Relaxed structures from a DFT study of the reaction O-Sn(iPr)(NMe2)2* + H2O → O-Sn(iPr)(NMe2)(OH)* + HNMe2 (co-reactant's ligand exchange; following O-H* + Sn(iPr)(NMe2)3 → O-Sn(iPr)(NMe2)2* + HNMe2; the grafted Sn is bonded to one O of the surface) on hydroxylated rutile SnO2(110), with 4.7 terminal OH and 4.7 bridging OH per nm²

They can include metastable forms and reference structures, such as a clean host or a free molecule. Learned potentials proposed many of the starting structures, and made any amorphous part.

A slab (C7H44N2O109Sn49), relaxed in r2SCAN+rVV10 with the first 90 atoms held:
211
Lattice="11.7086 0 0 4.0184 10.9974 0 0 0 32.5" pbc="T T F"
H 0.828 0.143 6.003
H 3.453 1.976 6.006
H 6.062 3.806 6
H 8.692 5.643 6.003
H 11.317 7.475 6.007
H 13.927 9.304 6.001
O 2.922 1.295 6.444
O 5.537 3.125 6.444
O 8.164 4.962 6.444
O 10.786 6.794 6.445
O 13.402 8.622 6.445
O 4.319 10.459 6.444
H 6.565 1.755 6.693
H 9.187 3.588 6.692
H 11.807 5.422 6.694
H 2.718 7.256 6.695
H 5.341 9.089 6.694
H 7.963 10.921 6.693
O 7.095 1.01 7.107
O 9.716 2.843 7.107
O 12.337 4.676 7.109
O 3.249 6.51 7.108
O 5.871 8.343 7.108
O 8.492 10.176 7.108
O 9.669 0.12 8.24
O 12.29 1.953 8.241
O 3.202 3.786 8.242
O 5.824 5.618 8.24
O 8.445 7.452 8.241
O 11.066 9.284 8.242
Sn 2.659 1.777 8.392
Sn 5.279 3.61 8.392
Sn 7.901 5.443 8.391
Sn 10.522 7.275 8.392
Sn 13.143 9.109 8.392
Sn 4.056 10.942 8.392
Sn 8.5 1.793 8.464
Sn 11.122 3.626 8.466
Sn 2.034 5.459 8.466
Sn 4.655 7.292 8.465
Sn 7.277 9.125 8.466
Sn 9.898 10.958 8.466
O 4.719 1.633 8.638
O 7.339 3.466 8.635
O 9.961 5.299 8.638
O 12.582 7.132 8.638
O 3.494 8.965 8.635
O 6.116 10.798 8.637
O 7.262 0.776 9.745
O 9.883 2.609 9.745
O 12.504 4.442 9.746
O 3.417 6.274 9.746
O 6.038 8.107 9.745
O 8.659 9.94 9.746
O 11.658 0.071 10.449
O 5.192 3.738 10.449
O 7.813 5.57 10.449
O 2.571 1.904 10.45
O 10.434 7.403 10.45
O 13.056 9.236 10.45
Sn 1.314 0.911 11.747
O 5.114 1.058 11.712
Sn 3.936 2.744 11.747
O 7.735 2.891 11.712
Sn 6.556 4.577 11.747
O 10.356 4.724 11.713
Sn 9.178 6.41 11.747
O 12.977 6.557 11.713
Sn 11.799 8.243 11.747
O 3.89 8.39 11.713
Sn 14.42 10.076 11.748
O 6.511 10.223 11.714
Sn 7.173 0.904 11.802
Sn 9.794 2.737 11.802
Sn 12.415 4.57 11.802
Sn 3.328 6.403 11.802
Sn 5.949 8.236 11.802
Sn 8.57 10.069 11.802
O 9.226 0.759 11.857
O 11.847 2.592 11.857
O 2.76 4.425 11.858
O 5.381 6.258 11.858
O 8.002 8.091 11.858
O 10.623 9.924 11.857
O 2.657 1.782 13.054
O 5.278 3.615 13.054
O 7.899 5.448 13.054
O 10.52 7.28 13.054
O 13.141 9.114 13.054
O 4.054 10.947 13.054
O 7.119 0.974 13.848
O 9.739 2.811 13.845
O 12.363 4.646 13.844
O 3.283 6.483 13.849
O 5.903 8.311 13.857
O 8.516 10.134 13.856
O 9.645 0.166 15.039
O 12.259 1.999 15.034
O 3.174 3.834 15.041
O 5.798 5.666 15.041
O 8.413 7.494 15.047
O 11.04 9.329 15.05
Sn 11.697 0.02 15.102
Sn 8.465 1.844 15.149
Sn 2.605 1.854 15.098
Sn 5.228 3.689 15.097
Sn 11.085 3.678 15.146
Sn 7.848 5.518 15.099
Sn 13.711 5.517 15.144
Sn 10.467 7.353 15.092
Sn 13.094 9.187 15.095
Sn 5.838 0.011 15.163
O 4.665 1.702 15.188
O 7.287 3.532 15.193
O 9.907 5.364 15.193
O 12.528 7.2 15.192
Sn 4.631 7.352 15.166
O 3.443 9.032 15.198
Sn 7.237 9.175 15.182
O 6.062 10.864 15.192
O 7.226 0.842 16.446
O 12.45 4.517 16.438
O 3.368 6.352 16.448
O 9.833 2.683 16.452
O 5.977 8.184 16.494
O 8.612 10.003 16.467
O 2.501 1.986 17.147
O 10.369 7.477 17.145
O 11.608 0.148 17.161
O 5.135 3.84 17.15
O 7.753 5.651 17.161
O 13.017 9.315 17.153
O 5.071 1.138 18.173
O 12.922 6.623 18.237
O 7.687 2.961 18.264
O 10.306 4.788 18.277
O 3.827 8.44 18.322
O 6.463 10.288 18.257
Sn 3.904 2.79 18.414
Sn 6.518 4.63 18.44
Sn 9.139 6.463 18.428
Sn 11.758 8.298 18.401
Sn 14.389 10.133 18.438
Sn 1.286 0.961 18.45
Sn 7.114 0.983 18.498
Sn 9.743 2.808 18.508
Sn 12.367 4.64 18.482
Sn 3.281 6.462 18.494
Sn 8.515 10.163 18.536
O 2.73 4.464 18.632
Sn 5.893 8.324 18.593
O 10.599 9.964 18.646
O 9.192 0.802 18.68
O 11.819 2.638 18.675
O 5.349 6.306 18.71
O 7.977 8.139 18.716
O 2.714 1.741 19.774
O 5.306 3.571 19.785
O 7.939 5.405 19.799
O 10.571 7.229 19.771
O 13.15 9.071 19.797
O 4.082 10.894 19.799
H 13.637 8.279 20.148
H 3.294 0.984 20.164
H 5.841 2.814 20.185
H 8.472 4.651 20.2
H 11.102 6.484 20.179
H 4.64 10.113 20.179
O 6.789 1.435 20.443
O 12.155 5.133 20.447
O 8.351 10.812 20.424
O 9.475 3.287 20.463
O 2.837 6.783 20.463
O 5.538 8.86 20.493
H 13.867 6.134 20.727
H 6.107 0.811 20.757
H 8.935 2.609 20.894
H 11.677 4.438 20.92
H 8.094 10.153 21.205
H 8.231 7.547 21.275
H 6.335 5.754 21.715
H 3.215 7.772 21.654
H 9.674 8.397 21.828
H 4.601 5.789 22.007
H 0.903 1.284 22.077
C 8.663 8.09 22.117
H 14.632 9.245 22.107
H 2.558 0.671 22.176
O 3.368 8.436 22.383
N 7.851 9.261 22.436
C 5.575 5.742 22.498
Sn 5.78 8.793 22.484
C 1.64 0.814 22.746
H 5.638 4.774 23.009
H 8.758 7.394 22.964
N 5.191 10.558 23.296
H 9.425 10.263 23.406
H 10.836 0.136 23.479
C 5.764 6.875 23.501
H 1.858 1.532 23.551
C 8.4 9.927 23.613
H 6.78 6.828 23.908
H 7.801 10.794 23.885
C 3.983 10.721 24.071
H 3.74 6.883 24.293
H 8.448 9.259 24.487
H 3.655 9.776 24.503
C 4.767 6.811 24.651
H 11.847 0.43 24.894
H 4.872 5.854 25.174
H 4.925 7.605 25.384

A slab (C7H44N2O109Sn49), relaxed in r2SCAN+rVV10 with the first 90 atoms held:
211
Lattice="11.7086 0 0 4.0184 10.9974 0 0 0 32.5" pbc="T T F"
H 0.828 0.143 6.003
H 3.453 1.976 6.006
H 6.062 3.806 6
H 8.692 5.643 6.003
H 11.317 7.475 6.007
H 13.927 9.304 6.001
O 2.922 1.295 6.444
O 5.537 3.125 6.444
O 8.164 4.962 6.444
O 10.786 6.794 6.445
O 13.402 8.622 6.445
O 4.319 10.459 6.444
H 6.565 1.755 6.693
H 9.187 3.588 6.692
H 11.807 5.422 6.694
H 2.718 7.256 6.695
H 5.341 9.089 6.694
H 7.963 10.921 6.693
O 7.095 1.01 7.107
O 9.716 2.843 7.107
O 12.337 4.676 7.109
O 3.249 6.51 7.108
O 5.871 8.343 7.108
O 8.492 10.176 7.108
O 9.669 0.12 8.24
O 12.29 1.953 8.241
O 3.202 3.786 8.242
O 5.824 5.618 8.24
O 8.445 7.452 8.241
O 11.066 9.284 8.242
Sn 2.659 1.777 8.392
Sn 5.279 3.61 8.392
Sn 7.901 5.443 8.391
Sn 10.522 7.275 8.392
Sn 13.143 9.109 8.392
Sn 4.056 10.942 8.392
Sn 8.5 1.793 8.464
Sn 11.122 3.626 8.466
Sn 2.034 5.459 8.466
Sn 4.655 7.292 8.465
Sn 7.277 9.125 8.466
Sn 9.898 10.958 8.466
O 4.719 1.633 8.638
O 7.339 3.466 8.635
O 9.961 5.299 8.638
O 12.582 7.132 8.638
O 3.494 8.965 8.635
O 6.116 10.798 8.637
O 7.262 0.776 9.745
O 9.883 2.609 9.745
O 12.504 4.442 9.746
O 3.417 6.274 9.746
O 6.038 8.107 9.745
O 8.659 9.94 9.746
O 11.658 0.071 10.449
O 5.192 3.738 10.449
O 7.813 5.57 10.449
O 2.571 1.904 10.45
O 10.434 7.403 10.45
O 13.056 9.236 10.45
Sn 1.314 0.911 11.747
O 5.114 1.058 11.712
Sn 3.936 2.744 11.747
O 7.735 2.891 11.712
Sn 6.556 4.577 11.747
O 10.356 4.724 11.713
Sn 9.178 6.41 11.747
O 12.977 6.557 11.713
Sn 11.799 8.243 11.747
O 3.89 8.39 11.713
Sn 14.42 10.076 11.748
O 6.511 10.223 11.714
Sn 7.173 0.904 11.802
Sn 9.794 2.737 11.802
Sn 12.415 4.57 11.802
Sn 3.328 6.403 11.802
Sn 5.949 8.236 11.802
Sn 8.57 10.069 11.802
O 9.226 0.759 11.857
O 11.847 2.592 11.857
O 2.76 4.425 11.858
O 5.381 6.258 11.858
O 8.002 8.091 11.858
O 10.623 9.924 11.857
O 2.657 1.782 13.054
O 5.278 3.615 13.054
O 7.899 5.448 13.054
O 10.52 7.28 13.054
O 13.141 9.114 13.054
O 4.054 10.947 13.054
O 7.119 0.974 13.848
O 9.739 2.811 13.845
O 12.363 4.646 13.844
O 3.283 6.482 13.849
O 5.902 8.31 13.857
O 8.517 10.135 13.855
O 9.645 0.166 15.037
O 12.259 1.997 15.034
O 3.174 3.834 15.04
O 5.799 5.666 15.04
O 8.414 7.493 15.046
O 11.041 9.329 15.048
Sn 11.696 0.019 15.103
Sn 8.465 1.844 15.149
Sn 2.605 1.853 15.097
Sn 5.228 3.688 15.097
Sn 11.085 3.677 15.145
Sn 7.848 5.518 15.099
Sn 13.711 5.517 15.145
Sn 10.467 7.353 15.093
Sn 13.094 9.187 15.096
Sn 5.839 0.011 15.163
O 4.665 1.702 15.186
O 7.288 3.532 15.192
O 9.907 5.364 15.192
O 12.529 7.199 15.19
Sn 4.63 7.35 15.165
O 3.444 9.031 15.196
Sn 7.238 9.175 15.18
O 6.063 10.864 15.193
O 7.226 0.842 16.446
O 12.451 4.513 16.436
O 3.369 6.353 16.45
O 9.833 2.682 16.45
O 5.981 8.181 16.491
O 8.612 10.002 16.466
O 2.502 1.985 17.146
O 5.136 3.838 17.149
O 10.369 7.479 17.145
O 11.607 0.146 17.163
O 7.752 5.653 17.162
O 13.018 9.316 17.153
O 5.071 1.137 18.171
O 12.921 6.619 18.228
O 7.688 2.962 18.265
O 10.305 4.786 18.271
O 3.832 8.443 18.322
O 6.464 10.286 18.258
Sn 1.287 0.959 18.447
Sn 3.903 2.79 18.414
Sn 6.518 4.629 18.44
Sn 9.142 6.461 18.426
Sn 11.762 8.296 18.405
Sn 14.387 10.131 18.446
Sn 7.114 0.982 18.499
Sn 9.744 2.808 18.507
Sn 12.368 4.637 18.479
Sn 3.276 6.468 18.5
Sn 8.516 10.164 18.535
O 2.731 4.465 18.632
Sn 5.897 8.318 18.583
O 9.192 0.803 18.677
O 11.82 2.636 18.67
O 5.346 6.302 18.712
O 7.983 8.139 18.721
O 10.598 9.963 18.65
O 2.709 1.742 19.777
O 5.308 3.564 19.78
O 7.933 5.413 19.805
O 10.581 7.217 19.764
O 13.148 9.075 19.793
O 4.082 10.901 19.798
H 3.296 0.989 20.17
H 5.844 2.806 20.18
H 8.465 4.659 20.203
H 11.114 6.47 20.17
H 13.642 8.305 20.186
H 4.619 10.137 20.205
O 6.785 1.439 20.443
O 12.148 5.133 20.442
O 8.344 10.831 20.421
O 9.479 3.292 20.462
O 2.821 6.799 20.463
O 5.566 8.829 20.488
H 13.854 6.143 20.719
H 6.101 0.816 20.754
H 8.953 2.609 20.9
H 11.66 4.442 20.911
H 8.112 10.185 21.209
H 8.706 7.689 21.288
H 5.035 5.514 21.561
H 1.835 0.446 21.79
H 3.358 7.484 21.823
H 9.945 8.807 21.845
C 9.017 8.297 22.136
H 7.292 6.225 22.428
Sn 5.991 8.498 22.403
N 7.982 9.268 22.465
C 5.305 5.45 22.615
H 3.43 8.86 22.611
H 0.495 1.11 22.72
O 3.656 7.918 22.667
C 1.387 0.472 22.783
H 5.662 4.43 22.798
C 6.386 6.444 23
H 9.255 7.627 22.976
H 4.4 5.597 23.204
N 5.041 10.137 23.223
H 9.264 10.638 23.422
H 2.099 0.976 23.455
C 8.377 10.028 23.643
H 7.58 10.698 23.961
C 6.711 6.41 24.49
H 8.636 9.377 24.491
C 4.662 10.112 24.624
H 7.037 5.406 24.783
H 7.511 7.105 24.761
H 15.52 10.786 24.799
H 4.353 9.108 24.923
H 5.833 6.653 25.095
H 5.472 10.438 25.299

A slab (C7H44N2O109Sn49), relaxed in r2SCAN+rVV10 with the first 90 atoms held:
211
Lattice="11.7086 0 0 4.0184 10.9974 0 0 0 32.5" pbc="T T F"
H 0.828 0.143 6.003
H 3.453 1.976 6.006
H 6.062 3.806 6
H 8.692 5.643 6.003
H 11.317 7.475 6.007
H 13.927 9.304 6.001
O 2.922 1.295 6.444
O 5.537 3.125 6.444
O 8.164 4.962 6.444
O 10.786 6.794 6.445
O 13.402 8.622 6.445
O 4.319 10.459 6.444
H 6.565 1.755 6.693
H 9.187 3.588 6.692
H 11.807 5.422 6.694
H 2.718 7.256 6.695
H 5.341 9.089 6.694
H 7.963 10.921 6.693
O 7.095 1.01 7.107
O 9.716 2.843 7.107
O 12.337 4.676 7.109
O 3.249 6.51 7.108
O 5.871 8.343 7.108
O 8.492 10.176 7.108
O 9.669 0.12 8.24
O 12.29 1.953 8.241
O 3.202 3.786 8.242
O 5.824 5.618 8.24
O 8.445 7.452 8.241
O 11.066 9.284 8.242
Sn 2.659 1.777 8.392
Sn 5.279 3.61 8.392
Sn 7.901 5.443 8.391
Sn 10.522 7.275 8.392
Sn 13.143 9.109 8.392
Sn 4.056 10.942 8.392
Sn 8.5 1.793 8.464
Sn 11.122 3.626 8.466
Sn 2.034 5.459 8.466
Sn 4.655 7.292 8.465
Sn 7.277 9.125 8.466
Sn 9.898 10.958 8.466
O 4.719 1.633 8.638
O 7.339 3.466 8.635
O 9.961 5.299 8.638
O 12.582 7.132 8.638
O 3.494 8.965 8.635
O 6.116 10.798 8.637
O 7.262 0.776 9.745
O 9.883 2.609 9.745
O 12.504 4.442 9.746
O 3.417 6.274 9.746
O 6.038 8.107 9.745
O 8.659 9.94 9.746
O 11.658 0.071 10.449
O 5.192 3.738 10.449
O 7.813 5.57 10.449
O 2.571 1.904 10.45
O 10.434 7.403 10.45
O 13.056 9.236 10.45
Sn 1.314 0.911 11.747
O 5.114 1.058 11.712
Sn 3.936 2.744 11.747
O 7.735 2.891 11.712
Sn 6.556 4.577 11.747
O 10.356 4.724 11.713
Sn 9.178 6.41 11.747
O 12.977 6.557 11.713
Sn 11.799 8.243 11.747
O 3.89 8.39 11.713
Sn 14.42 10.076 11.748
O 6.511 10.223 11.714
Sn 7.173 0.904 11.802
Sn 9.794 2.737 11.802
Sn 12.415 4.57 11.802
Sn 3.328 6.403 11.802
Sn 5.949 8.236 11.802
Sn 8.57 10.069 11.802
O 9.226 0.759 11.857
O 11.847 2.592 11.857
O 2.76 4.425 11.858
O 5.381 6.258 11.858
O 8.002 8.091 11.858
O 10.623 9.924 11.857
O 2.657 1.782 13.054
O 5.278 3.615 13.054
O 7.899 5.448 13.054
O 10.52 7.28 13.054
O 13.141 9.114 13.054
O 4.054 10.947 13.054
O 7.12 0.972 13.847
O 9.743 2.808 13.843
O 12.37 4.643 13.845
O 3.285 6.477 13.852
O 5.902 8.303 13.856
O 8.518 10.134 13.852
O 9.644 0.164 15.047
O 12.261 1.999 15.043
O 3.175 3.83 15.049
O 5.8 5.665 15.049
Sn 11.696 0.018 15.098
Sn 2.607 1.849 15.095
Sn 8.466 1.844 15.149
Sn 5.23 3.685 15.096
Sn 11.087 3.681 15.142
Sn 7.851 5.517 15.098
Sn 10.471 7.352 15.098
O 8.417 7.495 15.056
Sn 13.094 9.182 15.1
O 11.041 9.327 15.051
Sn 5.839 0.009 15.161
O 4.666 1.699 15.185
O 7.289 3.531 15.187
O 9.909 5.366 15.185
Sn 13.715 5.514 15.152
O 12.531 7.196 15.192
Sn 4.626 7.347 15.17
O 3.443 9.029 15.193
Sn 7.236 9.175 15.172
O 6.062 10.861 15.181
O 7.218 0.847 16.445
O 9.831 2.696 16.443
O 12.439 4.536 16.442
O 3.362 6.359 16.463
O 5.972 8.194 16.487
O 8.605 10.004 16.461
O 2.514 1.957 17.144
O 5.147 3.822 17.147
O 11.62 0.126 17.154
O 7.771 5.643 17.157
O 10.395 7.465 17.159
O 13.02 9.292 17.157
O 5.072 1.124 18.205
O 7.686 2.957 18.269
O 10.313 4.791 18.281
O 12.948 6.626 18.333
O 6.467 10.283 18.27
Sn 1.284 0.956 18.441
Sn 3.909 2.778 18.406
Sn 6.528 4.623 18.431
Sn 9.147 6.463 18.429
Sn 11.773 8.294 18.437
O 3.813 8.425 18.361
Sn 14.385 10.135 18.434
Sn 7.126 0.968 18.499
Sn 9.745 2.815 18.498
Sn 12.372 4.633 18.489
Sn 3.298 6.441 18.527
Sn 8.517 10.15 18.529
O 9.203 0.825 18.63
O 2.723 4.43 18.573
Sn 5.89 8.317 18.57
O 10.585 9.955 18.626
O 11.82 2.63 18.653
O 5.378 6.303 18.667
O 7.977 8.132 18.718
O 2.704 1.74 19.782
O 5.307 3.567 19.778
O 7.943 5.404 19.799
O 10.574 7.221 19.795
O 13.071 9.237 19.758
O 4.074 10.913 19.787
H 3.263 0.994 20.183
H 5.841 2.814 20.18
H 8.476 4.65 20.197
H 11.105 6.471 20.189
H 4.604 10.136 20.182
O 6.814 1.42 20.446
O 8.359 10.761 20.446
O 9.49 3.284 20.46
O 12.149 5.067 20.464
O 3.13 6.387 20.545
O 5.526 8.843 20.469
H 13.463 8.924 20.634
H 2.401 5.775 20.74
H 6.148 0.788 20.772
H 8.957 2.601 20.89
H 11.613 4.377 20.881
H 8.08 10.094 21.149
H 8.279 7.403 21.362
H 2.874 7.593 21.386
H 5.302 5.617 21.53
H 9.665 8.329 21.93
O 14.355 8.477 21.855
H 0.598 1.036 22.092
H 2.311 0.614 22.234
C 8.669 7.967 22.21
H 6.833 5.612 22.422
Sn 5.76 8.677 22.425
C 5.745 5.615 22.525
N 7.795 9.091 22.521
H 13.812 8.257 22.617
C 1.365 0.65 22.779
H 5.461 4.673 23.009
H 8.793 7.275 23.059
N 5.053 10.345 23.322
H 4.17 6.775 23.417
C 5.261 6.791 23.364
H 9.267 10.278 23.431
H 14.654 10.651 23.404
H 1.482 1.381 23.593
C 8.297 9.824 23.676
C 3.796 10.349 24.034
H 7.608 10.618 23.96
H 3.577 9.358 24.442
H 8.45 9.176 24.553
H 6.945 6.853 24.741
C 5.854 6.792 24.771
H 11.537 0.051 24.88
H 5.598 5.86 25.286
H 5.492 7.622 25.382

A slab (C7H44N2O109Sn49), relaxed in r2SCAN+rVV10 with the first 90 atoms held:
211
Lattice="11.7086 0 0 4.0184 10.9974 0 0 0 32.5" pbc="T T F"
H 0.828 0.143 6.003
H 3.453 1.976 6.006
H 6.062 3.806 6
H 8.692 5.643 6.003
H 11.317 7.475 6.007
H 13.927 9.304 6.001
O 2.922 1.295 6.444
O 5.537 3.125 6.444
O 8.164 4.962 6.444
O 10.786 6.794 6.445
O 13.402 8.622 6.445
O 4.319 10.459 6.444
H 6.565 1.755 6.693
H 9.187 3.588 6.692
H 11.807 5.422 6.694
H 2.718 7.256 6.695
H 5.341 9.089 6.694
H 7.963 10.921 6.693
O 7.095 1.01 7.107
O 9.716 2.843 7.107
O 12.337 4.676 7.109
O 3.249 6.51 7.108
O 5.871 8.343 7.108
O 8.492 10.176 7.108
O 9.669 0.12 8.24
O 12.29 1.953 8.241
O 3.202 3.786 8.242
O 5.824 5.618 8.24
O 8.445 7.452 8.241
O 11.066 9.284 8.242
Sn 2.659 1.777 8.392
Sn 5.279 3.61 8.392
Sn 7.901 5.443 8.391
Sn 10.522 7.275 8.392
Sn 13.143 9.109 8.392
Sn 4.056 10.942 8.392
Sn 8.5 1.793 8.464
Sn 11.122 3.626 8.466
Sn 2.034 5.459 8.466
Sn 4.655 7.292 8.465
Sn 7.277 9.125 8.466
Sn 9.898 10.958 8.466
O 4.719 1.633 8.638
O 7.339 3.466 8.635
O 9.961 5.299 8.638
O 12.582 7.132 8.638
O 3.494 8.965 8.635
O 6.116 10.798 8.637
O 7.262 0.776 9.745
O 9.883 2.609 9.745
O 12.504 4.442 9.746
O 3.417 6.274 9.746
O 6.038 8.107 9.745
O 8.659 9.94 9.746
O 11.658 0.071 10.449
O 5.192 3.738 10.449
O 7.813 5.57 10.449
O 2.571 1.904 10.45
O 10.434 7.403 10.45
O 13.056 9.236 10.45
Sn 1.314 0.911 11.747
O 5.114 1.058 11.712
Sn 3.936 2.744 11.747
O 7.735 2.891 11.712
Sn 6.556 4.577 11.747
O 10.356 4.724 11.713
Sn 9.178 6.41 11.747
O 12.977 6.557 11.713
Sn 11.799 8.243 11.747
O 3.89 8.39 11.713
Sn 14.42 10.076 11.748
O 6.511 10.223 11.714
Sn 7.173 0.904 11.802
Sn 9.794 2.737 11.802
Sn 12.415 4.57 11.802
Sn 3.328 6.403 11.802
Sn 5.949 8.236 11.802
Sn 8.57 10.069 11.802
O 9.226 0.759 11.857
O 11.847 2.592 11.857
O 2.76 4.425 11.858
O 5.381 6.258 11.858
O 8.002 8.091 11.858
O 10.623 9.924 11.857
O 2.657 1.782 13.054
O 5.278 3.615 13.054
O 7.899 5.448 13.054
O 10.52 7.28 13.054
O 13.141 9.114 13.054
O 4.054 10.947 13.054
O 7.119 0.976 13.849
O 9.743 2.811 13.848
O 12.364 4.643 13.847
O 3.281 6.479 13.849
O 5.898 8.308 13.853
O 8.518 10.139 13.851
O 9.642 0.164 15.04
O 12.26 1.999 15.039
O 3.178 3.832 15.043
O 5.797 5.664 15.044
O 8.415 7.494 15.046
O 11.039 9.331 15.042
Sn 11.695 0.02 15.096
Sn 8.467 1.845 15.15
Sn 2.605 1.854 15.097
Sn 5.229 3.686 15.1
Sn 7.848 5.518 15.1
Sn 10.469 7.353 15.097
Sn 13.091 9.184 15.096
Sn 5.841 0.012 15.16
O 4.666 1.7 15.191
O 7.288 3.532 15.198
Sn 11.085 3.679 15.157
O 9.906 5.365 15.19
Sn 13.711 5.514 15.151
O 12.529 7.199 15.191
Sn 4.623 7.346 15.164
O 3.441 9.03 15.192
Sn 7.24 9.177 15.165
O 6.063 10.864 15.189
O 12.459 4.514 16.442
O 7.215 0.854 16.45
O 9.824 2.682 16.457
O 3.369 6.344 16.458
O 5.988 8.178 16.47
O 8.609 10.006 16.46
O 11.606 0.147 17.148
O 2.511 1.984 17.149
O 10.373 7.488 17.15
O 5.145 3.822 17.159
O 7.752 5.648 17.162
O 12.999 9.319 17.151
O 5.062 1.128 18.221
O 10.306 4.796 18.22
O 12.922 6.624 18.244
O 6.466 10.292 18.247
O 7.685 2.953 18.32
O 3.831 8.449 18.256
Sn 1.28 0.96 18.434
Sn 3.897 2.793 18.421
Sn 6.523 4.629 18.445
Sn 9.146 6.461 18.426
Sn 11.764 8.294 18.426
Sn 14.384 10.128 18.42
Sn 7.115 0.973 18.501
Sn 9.751 2.818 18.52
Sn 12.364 4.645 18.491
Sn 3.273 6.481 18.519
Sn 5.889 8.317 18.538
Sn 8.513 10.146 18.526
O 11.83 2.637 18.641
O 10.593 9.958 18.645
O 9.19 0.806 18.684
O 2.731 4.469 18.661
O 5.352 6.301 18.701
O 7.97 8.132 18.711
O 2.697 1.738 19.787
O 5.303 3.563 19.794
O 7.944 5.404 19.803
O 10.562 7.231 19.785
O 13.17 9.084 19.796
O 4.055 10.923 19.782
H 3.255 0.992 20.184
H 5.82 2.819 20.212
H 8.483 4.66 20.216
H 11.101 6.473 20.177
H 13.695 8.327 20.202
H 4.591 10.145 20.174
O 9.609 3.389 20.448
O 12.073 5.118 20.442
O 5.516 8.864 20.415
O 6.752 1.31 20.476
O 2.915 6.904 20.472
O 8.342 10.74 20.451
H 6.019 0.707 20.717
H 11.45 4.465 20.806
H 2.288 6.244 20.806
H 9.444 2.625 21.049
H 8.026 10.078 21.14
H 5.15 5.603 21.347
H 8.245 7.367 21.445
H 9.639 0.425 21.459
H 8.224 1.038 21.464
O 9.107 1.105 21.888
H 1.803 0.581 22.052
H 9.582 8.325 22.078
C 8.575 7.955 22.303
H 11.897 1.171 22.449
C 5.5 5.534 22.375
H 6.591 5.464 22.362
Sn 5.657 8.589 22.357
N 7.668 9.079 22.53
C 1.011 0.535 22.802
H 5.117 4.595 22.791
N 4.582 10.169 22.999
C 5.016 6.709 23.21
H 3.925 6.762 23.16
H 8.652 7.285 23.174
H 9.065 10.27 23.546
H 1.398 0.985 23.73
C 8.069 9.84 23.708
H 14.413 10.669 23.801
H 7.375 10.661 23.889
C 15.283 10.042 24.032
H 14.935 9.01 24.109
H 8.122 9.225 24.619
C 5.479 6.639 24.662
H 6.57 6.635 24.732
H 3.946 10.349 25.024
H 5.124 5.711 25.122
H 5.106 7.471 25.264
